Simulation summary

bare W(110), reaction HfCl4 → HfCl3* + Cl* at a full inhibitor layer of butanethiol (bound by BuSH → C4H9* + S* + ½ H2; 2.7 per nm²), 1.48 nm² cell / r2SCAN+rVV10 (remark: the inhibitors move aside, over an unknown barrier) / q_Bader of the reacting W atom at the transition state 0.28 e / q_Bader of the reacting Hf atom at the transition state 2.34 e / q_Bader of the reacting Cl atom at the transition state -0.63 e
CMo₂ (Pbcn, orthorhombic), Ni solute, rich limits from the elemental reference phases or the onset of spontaneous vacancy formation, neglecting secondary compound phases / PBEsol on r2SCAN geometries (remark: the same calculation in r2SCAN missed its lab check; this route is in doubt) / Q (V_Mo mechanism, equilibrium, Mo-rich, from the most stable site) 5.34 eV / equilibrium activation energy Q for diffusion via Mo vacancies in the C-rich limit, measured from its lowest-energy site 5.03 eV
a-In–Ga–Zn–O with cation ratio In:Ga:Zn = 5:1:3, In atom (bonded to 6 O; 3.01 Å from the defect) at an O vacancy holding one H (charge +1; as H on metal; the missing O was bonded to 3 In and 1 Zn; nearest metals Zn at 1.6 Å, In at 2.1 Å, In at 2.6 Å, Zn at 3.0 Å and In at 3.0 Å) / DFT-r2SCAN (remark: not checked against measurements; a learned potential made the glass; without the cell's charged background, about 0.2 eV higher per unit of positive charge; with the core hole its sign may differ) / In 1s binding energy shift in the initial-state approximation, relative to the In mean in the pristine film 0.00 eV / initial-state chemical shift of the In 1s XPS binding energy from the same atom's defect-free value -0.23 eV
splitting of SiHCH₃* into CH₃* and SiH* on the tetragonal WSi₂(112) surface with silicon as the outermost layer / rev-vdW-DF2 (remark: this method missed its lab check; the surface itself rearranges) / activation energy from the adsorbed reactant 1.04 eV
CaF2 (Fm-3m), interstitial P, in the lowest form on its migration path / DFT-PBEsol (remark: a rival form or path lies close; not checked against measurements) / ΔV_rel (q = -1, EF = EV) 35.0 Å³ / relaxation volume for q = -1, EF at the CBM 24.1 Å³
bridged organosilica glass (SiCOH) with 25% CH₂ and 75% O bridges (simulated as Si₃₂C₁₆O₄₈H₃₂), reaction Si-C + HF → Si-F + H-C of one molecule with one Si-C bond, at one 1.87 Å bond picked for a low product, with the attacked Si bonded to 2 O and 2 C, and the leaving C to 2 H and 2 Si at angles of 107°, 111° and 116° to the bond, in the product / r2SCAN+rVV10 (remark: the glass is a bond-switching model) / partial charge of the attacked silicon from Bader analysis 3.16 e / QTAIM charge of the leaving C atom -0.77 e / atoms-in-molecules (AIM) net charge of the molecule's fluorine -0.86 e / net Bader charge on the transferring H 0.00 e
MoO(C₂H₄)Cl₃* dissociation into MoOCl₃* and C₂H₄* on Mo(110) / harmonic transition-state theory on rev-vdW-DF2 (remark: this method missed its lab check on barriers; only an estimate, as no saddle converged) / log10(kf/s⁻¹) at 200 °C 2.1 / log10(kf/s⁻¹) at 300 °C 4.3 / log10(kf/s⁻¹) at 400 °C 5.9 / log10 of the reverse rate coefficient in s⁻¹ per surface site at 300 °C, for unit coverages of the reacting species -3.3
O₂Si, primary knock-on oxygen atom, α-quartz structure, PKA coordinated by 2 Si, 180-atom supercell, T = 0 K, recoil direction ~3° from [0001] and 68° from the direction to a bonded neighbor, impact parameter 1.2 Å to the O atom 3.0 Å ahead, single trajectory at a PKA energy of 14.3 eV / DFT-r2SCAN (remark: not checked against measurements) / excess potential energy ΔE_pot over the pristine lattice at the trajectory's highest-energy snapshot 11.96 eV
O_i in a-In-Ga-O (In:Ga = 1:2), at a site where it rests at charge 0 as a peroxide ion, with O bonded to Ga at 2.01 Å, Ga at 2.10 Å, In at 2.45 Å, and O bonded to Ga at 1.94 Å, In at 2.33 Å / DD-PBE0 (remark: a learned potential made the glass; not checked against measurements, and a related check on crystals missed; a single hole may be bound too weakly; one site in one model) / Ec − ε(0/-) 1.07 eV / Ec − ε(-/2-) 2.13 eV / ε(0/-) − Ev 2.93 eV / ε(-/2-) − Ev 1.87 eV
Ru (P6₃/mmc, hexagonal), (0001) lamella of four cubic-stacked layers, for the pair of bounding faces / DFT-r2SCAN (remark: rough) / expansion normal to the fault plane 0.17 Å
the reaction CH3NCCH2* → CH3NCCH* + H* on Al-terminated RuAl(100) / harmonic transition-state theory on r2SCAN+rVV10//rev-vdW-DF2 (remark: the same calculation in rev-vdW-DF2 missed its lab check on barriers) / log10(kf/s⁻¹) at 200 °C 0.3 / log10(kf/s⁻¹) at 300 °C 2.6 / log10(kf/s⁻¹) at 400 °C 4.2 / log10 of the reverse rate coefficient in s⁻¹ per surface site at 300 °C, for unit coverages of the reacting species 7.3 / log10 of the probability of reaction per surface impingement from the gas at 300 °C 0.0
additional molybdenum atom in the amorphous TiSi matrix, largest-void insertion with ionic relaxation, mean of the per-site values / RPBE on r2SCAN geometries (remark: not checked against measurements; a learned potential made the glass) / solution energy with respect to elemental bulk Mo 0.06 eV
reaction Mo((CH3)3CN)2(N(CH3)2)2* + H* → Mo((CH3)3CN)2(N(CH3)2)* + HN(CH3)2* on Si-terminated tetragonal MoSi2(112) / harmonic transition-state theory on RPBE//rev-vdW-DF2 (remark: the barrier may be far too high, as the path may not begin at the reactant's lowest pose) / log10 of the forward rate constant in site⁻¹ s⁻¹ at 200 °C and unit coverages -2.3 / log10 of the forward rate constant in site⁻¹ s⁻¹ at 300 °C and unit coverages 0.5 / log10 of the forward rate constant in site⁻¹ s⁻¹ at 400 °C and unit coverages 2.5 / log10 of the reverse rate coefficient in s⁻¹ per surface site at 300 °C, for unit coverages of the reacting species -10.5
hydroxylated monoclinic HfO2(-111), with 2.3 terminal OH and 2.3 bridging OH per nm², C atom (bonded to 2 H, C and Al; C-C 1.54 Å, C-Al 1.98 Å) of intact adsorbed AlEt3, coverage 0.76 per nm² / r2SCAN on r2SCAN+rVV10 geometries (remark: a bond of the surface opens) / ground-state QTAIM charge of C -0.61 e / Bader charge on C in the core-hole state, including the charge of the hole -1.29 e / adsorbate Bader electron gain in the core-hole state (overstates charge transfer) 0.12
CrF₄⁻ formation by electron attachment to gas-phase CrOF₄ with loss of a neutral oxygen atom / B2GP-PLYP-D3(BJ)//ωB97X-D3(BJ) (remark: not checked against measurements) / reaction threshold energy from thermochemistry at 0 K -0.08 eV
splitting of surface-bound SiCl₃N(C(CH₃)(NCH₃))(CH₃) into surface-bound SiCl₂N(C(CH₃)(NCH₃))(CH₃) and one Cl adatom on the CoSi₂(111) slab terminated by silicon / harmonic transition-state theory on r2SCAN+rVV10//rev-vdW-DF2 (remark: the same calculation in rev-vdW-DF2 missed its lab check on barriers; the saddle is mainly another motion than the bond's breaking) / log10 of the reverse rate coefficient in s⁻¹ per surface site at 300 °C, for unit coverages of the reacting species -11.5 / log10 of the probability of reaction per surface impingement from the gas at 300 °C -9.0
the aqueous cleavage of the Ge-O bond of Ge(OH)3-OSiH3 (a cluster model of SiGe's oxide) by HF, 3 further explicit waters, etchant at 1 mol/L, associative path / ωB97M-V/C-PCM//B3LYP-D4 (remark: this method missed its lab check) / ΔG‡(25 °C, largest rise from reactants or any earlier minimum) 38.4 kJ/mol / log10 of the per-bond transition state theory rate in s⁻¹ at 25 °C in 1 M etchant 6.1
the gas-phase dissociation GeH2F2⁺ → GeH2F⁺ + F / ωB97M-V//ωB97X-D3(BJ) (remark: not checked against measurements) / dissociation energy (T = 0 K) 1.54 eV
TS2 (Si(OSiH₃)₃-OSiH₃ + H₃PO₄, Si–O cleavage, SiO₂ cluster model, aq.), 3 further explicit waters, etchant at 1 mol/L, associative path; at this point: H transfer / B3LYP-D4/C-PCM / r(Si–O_leaving) 1.888 Å / imag. freq. (abs. value) 354 cm-1
otherwise H-terminated 4H-SiC(0001) with bilayer steps, reaction SiH2Cl* + H* → SiH2* + HCl(g) (elimination from an adsorbed fragment; the group's Cl leaves with the other site's H, and its Si atom bonds to that site) at two neighbouring atoms of a step's edge (C-SiH2Cl and C-H), in-plane supercell area 2.62 nm² / rev-vdW-DF2//r2SCAN+rVV10 (remark: not checked against measurements; the reference surface relaxed to a lower form) / reaction energy with products at infinite separation 3.10 eV / reaction energy with products still adsorbed 2.88 eV / energy of desorption of the gaseous product 0.22 eV
substrate-free film with 4 layers of cations cut parallel to (2̄01) from a theta-phase Al₂O₃ crystal (C2/m), indices in the a, b, c = 11.8, 2.9, 5.6 Å setting, adsorbate-free / r2SCAN+rVV10 (remark: this method missed its lab check; the film left that phase as it relaxed, and what it became depends on the search) / cation interlayer relaxation Δd_1,2 vs. bulk (counted from the surface inward, top and bottom averaged) -10.4 % / cation interlayer relaxation Δd_2,3 vs. bulk (counted from the surface inward, top and bottom averaged) 2.7 %
Ir(CH₂CHCH₂)₂/Ir(111) / rev-vdW-DF2 / shortest adsorbate-surface Ir-Ir bond length 2.45 Å / shortest C–Ir bond length between adsorbate and surface 2.13 Å / r_max(Ir–C), adsorbate-internal bonds 2.17 Å / d_max(C-C) within the adsorbate 1.50 Å
w-GaN:In with In at 33.3% of cation sites, (0001) film, biaxial strain ε = +3%, one quasi-random cation arrangement in a Ga₃₂In₁₆N₄₈ cell / DFT-PBEsol (remark: not checked against measurements) / k_t² 5.5 %
Ca₂Sn₆Zn₃ (Cmcm, orthorhombic), r2SCAN-optimized geometry with lattice parameters c < a < b / DFT-PBEsol / ballistic conductance per unit area across the (001) plane 0.266 ×10¹⁵ S/m² / ballistic conductance per unit area across the (100) plane 0.260 ×10¹⁵ S/m² / ballistic conductance per unit area across the (010) plane 0.167 ×10¹⁵ S/m² / ballistic conductance per unit area across the (110) plane 0.258 ×10¹⁵ S/m² / ballistic conductance per unit area across the (101) plane 0.260 ×10¹⁵ S/m² / ballistic conductance per unit area across the (011) plane 0.264 ×10¹⁵ S/m²